{"compound": "Ba2W3As3", "space_group": "P-6m2", "method": "r2SCAN+rVV10", "spin polarisation of the current, negative for the minority spin [%]": 0.0, "root-mean-square Fermi velocity [10⁵ m/s]": 4.75, "lowest plasma frequency of any direction [eV]": 1.05, "resistivity times mean free path [10⁻¹⁶ Ω m²]": 72.9, "resistivity times mean free path, along the best axis [10⁻¹⁶ Ω m²]": 34.7, "resistivity times mean free path, along the worst axis [10⁻¹⁶ Ω m²]": 162.4}
{"compound": "RhSn", "space_group": "P21/c", "method": "r2SCAN", "spin polarisation of the current, negative for the minority spin [%]": 0.0, "lowest plasma frequency of any direction [eV]": 1.56, "highest plasma frequency of any direction [eV]": 2.38, "resistivity times mean free path [10⁻¹⁶ Ω m²]": 44.8, "resistivity times mean free path, along the best axis [10⁻¹⁶ Ω m²]": 34.4, "resistivity times mean free path, along the worst axis [10⁻¹⁶ Ω m²]": 68.1}
{"compound": "dicalcium ruthenate", "space_group": "Cmce", "method": "r2SCAN", "spin polarisation of the current, negative for the minority spin [%]": -100, "lowest plasma frequency of any direction [eV]": 0.40, "highest plasma frequency of any direction [eV]": 3.14, "resistivity times mean free path [10⁻¹⁶ Ω m²]": 32.9, "resistivity times mean free path, along the best axis [10⁻¹⁶ Ω m²]": 22.1, "root-mean-square Fermi velocity [10⁵ m/s]": 4.23}
{"compound": "CaZnSi", "space_group": "P63/mmc", "method": "r2SCAN+rVV10", "spin polarisation of the current, negative for the minority spin [%]": 0.0, "root-mean-square Fermi velocity [10⁵ m/s]": 3.65, "lowest plasma frequency of any direction [eV]": 1.26, "resistivity times mean free path [10⁻¹⁶ Ω m²]": 92.0, "resistivity times mean free path, along the best axis [10⁻¹⁶ Ω m²]": 91.5, "resistivity times mean free path, along the worst axis [10⁻¹⁶ Ω m²]": 92.3}
{"compound": "LiLuPd2", "space_group": "P4/mmm", "method": "r2SCAN", "spin polarisation of the current, negative for the minority spin [%]": 0.0}
{"compound": "Zr5Sn2C3", "space_group": "R-3m", "method": "r2SCAN+rVV10", "spin polarisation of the current, negative for the minority spin [%]": 0.0, "root-mean-square Fermi velocity [10⁵ m/s]": 6.81, "lowest plasma frequency of any direction [eV]": 2.76, "resistivity times mean free path [10⁻¹⁶ Ω m²]": 18.2, "resistivity times mean free path, along the best axis [10⁻¹⁶ Ω m²]": 14.3, "resistivity times mean free path, along the worst axis [10⁻¹⁶ Ω m²]": 40.4}
{"compound": "zirconium monochloride", "space_group": "R-3m", "method": "r2SCAN", "spin polarisation of the current, negative for the minority spin [%]": 0.0, "lowest plasma frequency of any direction [eV]": 0.20, "highest plasma frequency of any direction [eV]": 1.40, "resistivity times mean free path [10⁻¹⁶ Ω m²]": 85.8, "resistivity times mean free path, along the best axis [10⁻¹⁶ Ω m²]": 58.5, "root-mean-square Fermi velocity [10⁵ m/s]": 2.01}
{"compound": "Li5Pt2", "space_group": "Cmmm", "method": "r2SCAN+rVV10", "spin polarisation of the current, negative for the minority spin [%]": 0.0, "root-mean-square Fermi velocity [10⁵ m/s]": 8.11, "lowest plasma frequency of any direction [eV]": 3.70, "resistivity times mean free path [10⁻¹⁶ Ω m²]": 13.1, "resistivity times mean free path, along the best axis [10⁻¹⁶ Ω m²]": 6.6, "resistivity times mean free path, along the worst axis [10⁻¹⁶ Ω m²]": 28.1}